{"compound": "Sr2BaSb2", "space_group": "P-3m1, No. 164", "method": "r2SCAN and r2SCAN+rVV10", "static permittivity": 13.2}
{"compound": "α-CsSO2F", "space_group": "Pnma", "method": "DFT (r2SCAN)", "static permittivity": 5.5}
{"compound": "CuPt-ordered AlGaAs2", "space_group": "R3m, No. 160", "method": "DFT (r2SCAN)", "static permittivity": 11.8}
{"compound": "In2GeTe4", "space_group": "I-4", "method": "r2SCAN and r2SCAN+rVV10", "static permittivity": 20.5}
{"compound": "Mg3N2", "space_group": "R-3c", "method": "DFT (r2SCAN)", "static permittivity": 11.8}
{"compound": "SnGa4Sb2Te", "space_group": "I-42m, No. 121", "method": "r2SCAN and r2SCAN+rVV10", "static permittivity": 17.4}
{"compound": "YBaGe4N7", "space_group": "P63mc, No. 186", "method": "DFT (r2SCAN)", "static permittivity": 15.4}
{"compound": "Hg2MgTe3", "space_group": "Cc, No. 9", "method": "r2SCAN and r2SCAN+rVV10", "static permittivity": 15.4}